Simulation summary

According to HSE06 on r2SCAN geometries, a Ga atom (neighbours O at 1.86, 1.92, 1.96 and 1.98 Å; nearest metal Zn at 2.71 Å; 1.91 Å from the defect) with the most spin in its sphere at an O vacancy (charge +1; the missing O was bonded to 1 In, 1 Ga and 2 Zn; nearest metals Zn at 1.6 Å, Ga at 1.9 Å, Zn at 2.3 Å, In at 3.0 Å and Ga at 3.2 Å) in glassy InGaZnO4 (remark: not checked against measurements; a learned potential made the glass; the structure isn't a minimum in HSE06; this method's Ga and In couplings were 30 to 70% too small in two measured radicals; the isotropic part lacks core polarization; this form is never the stable one in HSE06) has a ⁶⁹Ga Fermi-contact hyperfine constant of 1195 MHz, a smallest-magnitude principal value of the ⁶⁹Ga hyperfine tensor of 1137 MHz, a ⁶⁹Ga HFC tensor principal value of intermediate magnitude of 1139 MHz and a ⁶⁹Ga hyperfine principal value (largest in magnitude) of 1310 MHz.
According to LAK on r2SCAN geometries, a Ga atom (neighbours O at 1.86, 1.87, 1.91 and 1.92 Å; nearest metal Ga at 2.78 Å; 1.9 Å from the defect) at an O vacancy (charge +1; the missing O was bonded to 3 Ga; nearest metals Ga at 1.7 Å, Ga at 1.9 Å, Ga at 2.1 Å, Ga at 3.0 Å and Ga at 3.5 Å) in glassy Ga2O3 (remark: not checked against measurements; a learned potential made the glass; the isotropic part lacks core polarization; this form is never the stable one in HSE06) has a ⁶⁹Ga Fermi-contact hyperfine constant of 295 MHz, a smallest-magnitude principal value of the ⁶⁹Ga hyperfine tensor of 275 MHz, a ⁶⁹Ga HFC tensor principal value of intermediate magnitude of 277 MHz and a ⁶⁹Ga hyperfine principal value (largest in magnitude) of 334 MHz.
At the HSE06 on r2SCAN geometries level, a Ga atom (neighbours O at 1.87, 1.91, 2.01 and 2.17 Å; nearest metal Ga at 2.73 Å; 1.85 Å from the defect) with the most spin in its sphere at an O vacancy holding one H (charge 0; as H on metal; the missing O was bonded to 3 Ga and 1 Zn; nearest metals Ga at 1.6 Å, Ga at 1.9 Å, Ga at 2.3 Å, Zn at 2.7 Å and Ga at 3.4 Å) in non-crystalline Ga-Zn oxide of metal composition Ga:Zn = 5:1 (remark: not checked against measurements; a learned potential made the glass; this method's Ga and In couplings were 30 to 70% too small in two measured radicals; the isotropic part lacks core polarization; this form is never the stable one in HSE06) shows a ⁶⁹Ga Fermi-contact hyperfine constant of 2149 MHz, a smallest-magnitude principal value of the ⁶⁹Ga hyperfine tensor of 2081 MHz, a ⁶⁹Ga HFC tensor principal value of intermediate magnitude of 2084 MHz and a ⁶⁹Ga hyperfine principal value (largest in magnitude) of 2282 MHz.